Simulation summary

Within harmonic transition-state theory on RPBE//rev-vdW-DF2, the reaction Mo(N(CH3)2)* → Mo(CH3NCH2)* + H* on Si-terminated hexagonal MoSi2(10-11) (remark: the surface itself rearranges; the barrier may be too low, as DFT didn't follow the whole path) is found to have a base-10 logarithm of the forward reaction rate constant in s⁻¹ at 200 °C of 3.4, a base-10 logarithm of the forward reaction rate constant in s⁻¹ at 300 °C of 4.9, a base-10 logarithm of the forward reaction rate constant in s⁻¹ at 400 °C of 6.1 and a log10 of the reverse rate constant in s⁻¹ at 300 °C, per site at unit coverages of 8.6.
Within harmonic transition-state theory on rev-vdW-DF2, ring opening of adsorbed cyclo[C(C)CCHCHCHCH] to CCHCHCHCHCC* on Ru(10-15) (remark: this method missed its lab check on barriers) is found to have a base-10 logarithm of the forward reaction rate constant in s⁻¹ at 200 °C of 4.8, a base-10 logarithm of the forward reaction rate constant in s⁻¹ at 300 °C of 6.3, a base-10 logarithm of the forward reaction rate constant in s⁻¹ at 400 °C of 7.4 and a log₁₀ of the backward rate constant k$_{b}$ (s⁻¹) at 300 °C of 8.4.
the reaction Ti(N(CH3)2)2Cl2* + H* → Ti(N(CH3)2)Cl2* + HN(CH3)2* on Si-terminated C54-TiSi2(111) was studied in harmonic transition-state theory on rev-vdW-DF2 (remark: this method missed its lab check on barriers), where its log10 of the forward reaction rate per site in s⁻¹ at unit coverages and 200 °C equals 1.1, its log10 of the forward reaction rate per site in s⁻¹ at unit coverages and 300 °C equals 3.3, its log10 of the forward reaction rate per site in s⁻¹ at unit coverages and 400 °C equals 5.0 and its log10 of the reverse rate constant in s⁻¹ at 300 °C, per site at unit coverages equals 3.9.
Within harmonic transition-state theory on r2SCAN+rVV10//rev-vdW-DF2, scission of surface-bound CH$_{3}$OH into surface-bound CH$_{3}$ and OH on Mo(110) (remark: the same calculation in rev-vdW-DF2 missed its lab check on barriers; a lower path, on which other bonds change too, may exist) is found to have a base-10 logarithm of the forward reaction rate constant in s⁻¹ at 200 °C of 2.2, a base-10 logarithm of the forward reaction rate constant in s⁻¹ at 300 °C of 4.2, a base-10 logarithm of the forward reaction rate constant in s⁻¹ at 400 °C of 5.5, a log10 of the reverse rate constant in s⁻¹ at 300 °C, per site at unit coverages of -14.9 and a log10 of the reactive sticking coefficient at 300 °C of -3.8.
Within harmonic transition-state theory on optB88-vdW//rev-vdW-DF2, the reaction Rh(C2H4)2(acac)* → Rh(C2H4)2* + acac* on Rh(211) precovered with 11.2 B per nm² (1.78 nm² cell, acac: acetylacetonate) (remark: the same calculation in rev-vdW-DF2 missed its lab check on clean surfaces' barriers; DFT didn't follow the whole path; may be too fast, as any rise to the separated fragments isn't counted) is found to have a base-10 logarithm of the forward reaction rate constant in s⁻¹ at 200 °C of 6.8, a base-10 logarithm of the forward reaction rate constant in s⁻¹ at 300 °C of 8.0, a base-10 logarithm of the forward reaction rate constant in s⁻¹ at 400 °C of 8.8 and a log10 of the reactive sticking coefficient at 300 °C of 0.0.
the reaction Ir(cod)(Cp)* + O* → Ir(cyclo[CCHCHCHCH])(cod)* + OH* on Ir(211) (cod: 1,5-cyclooctadiene) was studied in harmonic transition-state theory on optB88-vdW//rev-vdW-DF2 (remark: the same calculation in rev-vdW-DF2 missed its lab check on barriers), where its log10 of the forward reaction rate per site in s⁻¹ at unit coverages and 200 °C equals -0.1, its log10 of the forward reaction rate per site in s⁻¹ at unit coverages and 300 °C equals 2.2, its log10 of the forward reaction rate per site in s⁻¹ at unit coverages and 400 °C equals 3.8 and its log10 of the reverse rate constant in s⁻¹ at 300 °C, per site at unit coverages equals -22.0.
Within harmonic transition-state theory on RPBE//rev-vdW-DF2, the reaction AlH(CH$_{3}$)$_{2}$Cl* + CoCl* → Al(CH$_{3}$)$_{2}$Cl* + CoHCl* on the Al/Co-terminated CoAl(110) surface (remark: the program warned about an electronic state; the path may rise further; only an estimate, as no saddle converged) is found to have a log10 of the forward reaction rate per site in s⁻¹ at unit coverages and 200 °C of -1.2, a log10 of the forward reaction rate per site in s⁻¹ at unit coverages and 300 °C of 1.0, a log10 of the forward reaction rate per site in s⁻¹ at unit coverages and 400 °C of 2.5 and a log10 of the reverse rate constant in s⁻¹ at 300 °C, per site at unit coverages of 1.0.
the surface step cyclo[CH(SiH$_{3}$)CHCHCHCH]* → (Cp)* + SiH$_{3}$* on the Ru/Si-terminated CsCl-type RuSi(110) surface was studied in harmonic transition-state theory on r2SCAN+rVV10//rev-vdW-DF2 (remark: the same calculation in rev-vdW-DF2 missed its lab check on barriers; it probably has a faster way to split), where its base-10 logarithm of the forward reaction rate constant in s⁻¹ at 200 °C equals 3.5, its base-10 logarithm of the forward reaction rate constant in s⁻¹ at 300 °C equals 5.4, its base-10 logarithm of the forward reaction rate constant in s⁻¹ at 400 °C equals 6.8, its log10 of the reverse rate constant in s⁻¹ at 300 °C, per site at unit coverages equals 7.4 and its log10 of the reactive sticking coefficient at 300 °C equals 0.0.
Within harmonic transition-state theory on r2SCAN+rVV10//rev-vdW-DF2, the reaction Si(CH3)(OC(CH3)(CHC(CH3)(O)))* → acac* + SiCH3* on Cu(111) (acac: acetylacetonate) (remark: the same calculation in rev-vdW-DF2 missed its lab check on barriers) is found to have a base-10 logarithm of the forward reaction rate constant in s⁻¹ at 200 °C of 6.1, a base-10 logarithm of the forward reaction rate constant in s⁻¹ at 300 °C of 7.2, a base-10 logarithm of the forward reaction rate constant in s⁻¹ at 400 °C of 8.0 and a log10 of the reverse rate constant in s⁻¹ at 300 °C, per site at unit coverages of 9.9.
Within harmonic transition-state theory on RPBE//rev-vdW-DF2, the reaction Ni(cyclo[CCHCHCHCH])* → Ni* + cyclo[CCHCHCHCH]* on Ni/Si-terminated NiSi(111) (remark: the saddle is mainly another motion than the bond's breaking) is found to have a base-10 logarithm of the forward reaction rate constant in s⁻¹ at 200 °C of 3.4, a base-10 logarithm of the forward reaction rate constant in s⁻¹ at 300 °C of 5.1, a base-10 logarithm of the forward reaction rate constant in s⁻¹ at 400 °C of 6.3 and a log10 of the reverse rate constant in s⁻¹ at 300 °C, per site at unit coverages of 6.2.
Within harmonic transition-state theory on RPBE//rev-vdW-DF2, the reaction HCl* → Cl* + H* on Si-terminated CoSi2(111) precovered with 8.1 Cl per nm² (1.12 nm² cell) (remark: the surface itself rearranges; the barrier may be too high, as the path starts above the reactants' lowest state) is found to have a base-10 logarithm of the forward reaction rate constant in s⁻¹ at 200 °C of -16.0, a base-10 logarithm of the forward reaction rate constant in s⁻¹ at 300 °C of -11.3, a base-10 logarithm of the forward reaction rate constant in s⁻¹ at 400 °C of -8.1 and a log10 of the reverse rate constant in s⁻¹ at 300 °C, per site at unit coverages of 2.9.
scission of surface-bound CH$_{3}$CH(C)NC(CH$_{3}$)NCH(CH)CH$_{3}$ into surface-bound CH$_{3}$CH(CH)NC(CH$_{3}$)N and CH$_{3}$CHC on Co(0001) was studied in harmonic transition-state theory on rev-vdW-DF2 (remark: this method missed its lab check on barriers), where its base-10 logarithm of the forward reaction rate constant in s⁻¹ at 200 °C equals 7.8, its base-10 logarithm of the forward reaction rate constant in s⁻¹ at 300 °C equals 8.8, its base-10 logarithm of the forward reaction rate constant in s⁻¹ at 400 °C equals 9.5 and its log10 of the reverse rate constant in s⁻¹ at 300 °C, per site at unit coverages equals 2.6.
Within harmonic transition-state theory on optB88-vdW//rev-vdW-DF2, CH$_{3}$C(C)O_ad → CH$_{3}$CC_ad + O_ad on RhSi(011) (MnP-type, Si-terminated, axes b < a < c) (remark: the same calculation in rev-vdW-DF2 missed its lab check on barriers) is found to have a base-10 logarithm of the forward reaction rate constant in s⁻¹ at 200 °C of -0.8, a base-10 logarithm of the forward reaction rate constant in s⁻¹ at 300 °C of 1.8, a base-10 logarithm of the forward reaction rate constant in s⁻¹ at 400 °C of 3.6 and a log10 of the reverse rate constant in s⁻¹ at 300 °C, per site at unit coverages of 6.8.